Nb_Se in free-standing monolayer 2H-WSe2
functional: rev-vdW-DF2
remark: a lower bound, as the guest's own compounds aren't counted; not checked against measurements
formation energy in charge state 0, W-rich conditions, with Nb in equilibrium with bcc Nb: 3.55 eV
formation energy in charge state 0, Se-rich conditions, with Nb in equilibrium with bcc Nb: 4.29 eV

gas-phase reaction Al(N(CH3)2)2(CH3) → AlH(N(CH3)2)(CH3) + CH3NCH2
functional: r2SCAN+rVV10//PBE0-D3(BJ)
remark: the same calculation in ωB97M-V missed its lab check
reaction enthalpy at 298 K: 173.4 kJ mol⁻¹

amorphous indium-zinc oxide (1:3 In:Zn), In atom (bonded to 5 O; to 6 O without the defect; 2.67 Å from the defect) at an O vacancy (charge +2; the missing O was bonded to 3 In and 1 Zn; nearest metals Zn at 1.7 Å, In at 2.6 Å, In at 2.7 Å, In at 2.8 Å and Zn at 3.2 Å)
functional: HSE06 on r2SCAN geometries
remark: such values missed their lab check, which had only other elements; a learned potential made the glass; includes a lasting rearrangement of the glass
¹¹⁵In quadrupole coupling C_Q (eQV_zz/h): 184 MHz

Al(111) surface carrying 7.3 adsorbed sulfur atoms per nm², with no termination before adsorption, reaction S(g) → S(surface), 0.83 nm² cell
functional: rev-vdW-DF2//r2SCAN+rVV10
remark: r2SCAN+rVV10 missed its lab check; a rebuilt layer, which a real surface needn't reach
cumulative average reaction energy up to this coverage, starting from zero: -4.96 eV

polar orthorhombic (Pca21) HfO2, (011) film at -1% biaxial strain, single domain, axis 1 the long one and 3 along the polarization as counted from fluorite
functional: DFT-r2SCAN
remark: not checked against measurements
piezoelectric coefficient e33: -1.23 C m⁻²
piezoelectric coefficient e31: -1.39 C m⁻²
piezoelectric coefficient e32: -1.33 C m⁻²
piezoelectric coefficient e15: -0.16 C m⁻²
piezoelectric coefficient e24: 0.70 C m⁻²

charge-compensated Nd-doped tetragonal Hf0.5Zr0.5O2 (P42/nmc) with Nd on 12.5% of cation sites and vacancies on 3.12% of O sites, stress-free, one quasi-random Hf14Zr14Nd4O62 cell
functional: r2SCAN+rVV10
remark: the tetragonal cell is distorted, and is tetragonal only on average
Z*(Nd), mean: 4.16 e
Z*(Hf), mean: 5.23 e
Z*(Zr), mean: 5.38 e
Z*(O), mean: -2.66 e

SiC in P63mc, no. 186, glide on (0001) with slip vector 1/3[1-100], 6H polytype, in the glide set, with 2×10²⁰ free electrons per cm³
functional: HSE06 on r2SCAN geometries
remark: not checked against measurements
γus (normal relaxation only): 3148 mJ/m²
γ-surface energy at the full slip vector, atoms relaxed only perpendicular to the slip plane: -10.3 mJ/m²

α-quartz SiO2 in P3221, no. 154, Ge(Si)-P(Si) complex, charge 0, spin 1/2, about C1 symmetry, nucleus: Si with 4 O at 1.60 to 1.62 Å, 3.19 Å from the atom with the most spin
functional: PBEsol on HSE06 geometries
remark: this charge is never the stable one; the isotropic part lacks core polarization
A_iso(²⁹Si): -37.4 MHz
axial spin-dipolar term b of the ²⁹Si A-tensor (A∥ = a_iso + 2b): -1.83 MHz

gaseous HfCl2(NMe2), name: dichloro(dimethylamido)hafnium
functional: CCSD(T)//ωB97X-D3(BJ)
remark: not checked against measurements
ionization energy without geometry relaxation: 6.96 eV
adiabatic ionization energy (AIE): 6.82 eV
EA_v: 0.89 eV
adiabatic electron affinity (EA_a): 0.97 eV
vertical detachment energy (VDE) of the anion: 1.11 eV

bare Ru(0001), HfCl4 adsorbed on a full inhibitor layer of trichloro(propyl)silane (bound by Si(nPr)Cl3 → SiC3H7Cl* + 2 Cl*; 1.3 per nm²), less one molecule per cell,, 1.57 nm² cell
functional: r2SCAN+rVV10
remark: not checked against measurements
adsorption energy for molecular (undissociated) adsorption, negative if favorable: -3.00 eV

amorphous In-Ga-Zn oxide (In:Ga:Zn = 2:3:1), Ga atom (bonded to 5 O; 3.97 Å from the defect) at an O vacancy holding two H (charge 0; as two H on metals; the missing O was bonded to 1 In and 2 Ga; nearest metals Ga at 1.8 Å, In at 2.1 Å, Ga at 2.5 Å, Zn at 3.3 Å and Ga at 3.4 Å)
functional: DFT-r2SCAN
remark: such values missed their lab check; a learned potential made the glass
⁷¹Ga NMR quadrupolar coupling parameter C_Q: 15.6 MHz
asymmetry parameter of the nuclear quadrupole interaction: 0.33

Mo(NH)F(ad) → Mo(NH)(ad) + F(ad) on β-Mo2N(001) (Mo/N-terminated)
functional: harmonic transition-state theory on rev-vdW-DF2
remark: this method missed its lab check on barriers; the program warned about an electronic state
base-10 logarithm of the per-site reverse rate constant in s⁻¹ at 300 °C and unit coverages: 10.1

amorphous indium-gallium oxide (1:5 In:Ga), O atom (bonded to 3 Ga; 3.98 Å from the defect) at interstitial H (charge -1; as a hydroxyl; nearest metals Ga at 2.4 Å, Ga at 2.7 Å, In at 2.7 Å, Ga at 2.9 Å and Ga at 3.6 Å)
functional: DFT-r2SCAN
remark: such values missed their lab check; a learned potential made the glass; metals trap two of the electrons, and in HSE06 such forms are almost never as stable as charge +1; includes a lasting rearrangement of the glass
C_Q(¹⁷O): 4.80 MHz
asymmetry parameter of the nuclear quadrupole interaction: 0.10

gas-phase reaction RhH(PF3)4 → Rh(PF3)4 + H
functional: PBE0-D3(BJ)
remark: not checked against measurements
reaction enthalpy at 298 K: 306.2 kJ mol⁻¹
entropy change on reaction at a temperature of 298 K and a pressure of 1 bar: 138 J/(mol K)

SiO2 on Si3N4, Si atom (bonded to 2 O at 1.61 to 1.65 Å and 2 N at 1.71 to 1.73 Å; 0.8 Å into the amorphous SiO2 from the interface) in a stack
functional: PBEsol ΔSCF on HSE06 geometries
remark: atoms' shifts narrowly missed their lab check; one small model of the interface; the frozen core made Si's shifts 12% too large in test molecules; includes this model's interface dipole
Si 2p CLS vs. mean BE inside a-Si3N4: 0.89 eV
initial-state contribution to the Si 2p core-level shift relative to the mean line inside the amorphous Si3N4: 0.33 eV
screening contribution to the Si 2p binding energy shift relative to the average in the amorphous Si3N4 interior: 0.56 eV

gas-phase reaction Hf(N(CH3)2)4 → Hf(CH3NCH2)(N(CH3)2)2 + HN(CH3)2
functional: PBE0-D3(BJ)
imaginary frequency of the transition state (magnitude): 1368 cm^-1
stretched C-H bond length in the TS geometry (bond breaking): 1.515 Å
stretched Hf-N bond length in the TS geometry (bond breaking): 2.229 Å
length of the forming N-H bond in the transition state: 1.293 Å

surface reaction Ir(CH2CHCH2)3(ads) + O(ads) → Ir(CH2CHCH2)2(CH2CHCH)(ads) + OH(ads) on Ir(211)
functional: rev-vdW-DF2
remark: this method missed its lab check
activation energy Ea (reference: reactants adsorbed separately): 1.91 eV

tetragonal (P42/nmc) Hf0.5Zr0.5O2 with Sc on 18.8% of the cation sites and compensating vacancies on 4.69% of the O sites, stress-free, one quasi-random Hf13Zr13Sc6O61 cell
functional: DFT-PBEsol
remark: not checked against measurements; the tetragonal cell is distorted, and is tetragonal only on average; nearer to cubic than to tetragonal
ε∞ (mean): 5.26

fluorinated (-111) surface of monoclinic HfO2 with 18.3 F atoms per nm², reaction Hf* + 4 F* + 4 HCOOH(g) → Hf vacancy + Hf(HCOO)4(g) + 4 HF(g) at a top Hf atom (originally bonded to already come out onto the surface, 6.3 Å from its site, and has 6 F), in a rebuilt form of the surface, 1.31 nm² cell
functional: rev-vdW-DF2//r2SCAN+rVV10
remark: r2SCAN+rVV10 missed its lab check on which materials etch; the surface has many rebuilt forms, and lower ones may exist; the surface is metastable, as it has a lower form
energy change of the overall reaction per etched atom: 3.16 eV

Sc/F co-doped o-ZrO2 (nonpolar Pbcn, Sc on 12.5% of cation sites, F on 6.25% of anion sites), stress-free, one quasi-random Zr28Sc4O60F4 cell
functional: DFT-PBEsol
remark: not checked against measurements
total energy relative to the ferroelectric orthorhombic phase (Pca21): 105.0 meV per formula unit

gaseous PH2(SiH3), name: (silyl)phosphine
functional: ωB97M-V//ωB97X-D3(BJ)
remark: not checked against measurements; the ion is at best metastable
adiabatic electron affinity (EA_a): -0.62 eV
vertical detachment energy (VDE) of the anion: 0.62 eV

amorphous InGaZnO4 of low density (5.53 g/cm³), O atom (bonded to 1 In and 2 Ga; 2.55 Å from the defect) at an O vacancy (charge +2; the missing O was bonded to 2 Ga and 3 Zn; nearest metals Zn at 2.1 Å, Ga at 2.2 Å, Zn at 2.4 Å, Zn at 2.4 Å and Ga at 2.8 Å)
functional: DFT-r2SCAN
remark: not checked against measurements; a learned potential made the glass; includes a lasting rearrangement of the glass; without the cell's charged background, about 0.2 eV higher per unit of positive charge; with the core hole its sign may differ
initial-state O 1s core-level shift (CLS) from the mean O binding energy in the defect-free film: 0.39 eV
initial-state O 1s core-level shift (CLS) from the same atom's binding energy in the pristine structure: 0.17 eV

hydroxylated tetragonal SrTiO3(001), SrO-ended, with 3.3 OH that bridge two Sr and 3.3 lattice OH per nm², etch step *Sr + *OH + HF(g) + NH3(g) → *Sr-F + H2O(g) + NH3(g) (HF turning OH into H2O, with NH3 as the proton's relay, with its F going to Sr), 1.21 nm² cell
functional: ωB97M-V//r2SCAN+rVV10
remark: not checked against measurements; a barrierless path may exist; a higher saddle may lie on the way; the saddle covers only a later part of the step; the saddle covers only part of the step; the saddle may be that of another motion; the surface is metastable, as it has a lower form
backward barrier from the adsorbed product state: 0.63 eV

Gd,Ta-codoped polar orthorhombic Hf0.5Zr0.5O2 (Pca2₁) with 12.5% Gd and 12.5% Ta on the cation sites, stress-free, one quasi-random Hf12Zr12Gd4Ta4O64 cell, lowest unconstrained path found for polarization reversal in 32 formula units
functional: r2SCAN+rVV10
remark: not checked against measurements; the saddle is unconfirmed; may be too low
polarisation switching barrier: 21.6 meV per formula unit

Al2O3/Al0.25Ga0.75N(0001) stack, Al atom (bonded to 3 O at 1.71 to 2.20 Å and 1 N at 1.90 Å; 2.5 Å from the defect's centre; 1.0 Å into the amorphous Al2O3 from the interface at the N face (000-1) of Al0.25Ga0.75N) at an O vacancy (charge +2; 1.1 Å into the amorphous Al2O3 from the interface at the N face (000-1) of Al0.25Ga0.75N) in a stack
functional: DFT-HSE06
remark: one small model of the interface; the glass has partly ordered; includes a wider rearrangement of the stack
ground-state IAO charge of Al: 1.30 e

anatase TiO2 with 1 Sc for Ti and 1 Sb for Ti in 8 formula units, lowest arrangement found, stress-free, space group Cm
functional: r2SCAN+rVV10
remark: not checked against measurements
average bond length at the Ti sites: 1.948 Å
effective coordination number (ECN) of titanium: 5.9
average bond length at the Sc sites: 2.065 Å
effective coordination number (ECN) of scandium: 5.9
average bond length at the Sb sites: 1.972 Å
effective coordination number (ECN) of antimony: 6

gas-phase dissociation BF3(NHMe2)⁺ (in loosely held pieces) → BF3 + HNMe2⁺
functional: ωB97M-V//ωB97X-D3(BJ)
remark: not checked against measurements
ΔE of dissociation at 0 K: 0.21 eV

gas-phase reaction [Sc(NHMe)3]2 → 2 Sc(NHMe)3
functional: PBE0-D3(BJ)
remark: not checked against measurements
ΔH_diss at 298 K: 248.2 kJ mol⁻¹
reaction entropy at a temperature of 298 K and a pressure of 1 bar: 195 J/(mol K)

Al(Me-amd)Cl* → Al(Me-amd)* + Cl* on the Al/Ir-terminated IrAl(110) surface, Me-amd: N,N'-dimethylacetamidinate
functional: optB88-vdW//rev-vdW-DF2
remark: this method puts whole depositions too far uphill
energy change of the surface reaction, each species adsorbed on its own: 0.30 eV

gas-phase reaction WHF3 → WF2 + HF
functional: ωB97M(2)//PBE0-D3(BJ)
remark: not checked against measurements; spin-orbit coupling is treated only roughly; a ground state's spin is unsure
reaction enthalpy at 298 K: 233.3 kJ mol⁻¹

5-layer stack of BN in Ab Ba Cb Bc Cb stacking, sites lettered from the bottom, anions in capitals
functional: HSE06 on r2SCAN+rVV10 geometries
remark: not checked against measurements
VBM energy at 0.93 of the way from Γ to K, with the vacuum level above the slab set to zero: -6.622 eV
layer 1 contribution to the VBM (layers counted from the bottom): 0.00 %
layer 2 contribution to the VBM (layers counted from the bottom): 2 %
layer 3 contribution to the VBM (layers counted from the bottom): 22 %
layer 4 contribution to the VBM (layers counted from the bottom): 43 %
layer 5 contribution to the VBM (layers counted from the bottom): 33 %

Si0.5Ge0.5(100)-(2×1) surface, each dimer atom capped by one H, etch step (*Si)2(*SiH)GeH + HCl(g) → (*Si)(*SiH)GeHCl + *SiH (HCl breaking the Ge-Si back bond), at a site where one Ge atom starts bonded to H at 1.54, Si at 2.40, Si at 2.41, Si at 2.44 Å, 1.22 nm² cell
functional: HSE06-D3(BJ)//r2SCAN+rVV10
remark: not checked against measurements; one random arrangement of the alloy
ΔE_ads before reaction (negative if bound): -0.24 eV
energy of reaction at the most stable site found, referenced to the separated reactants: 0.06 eV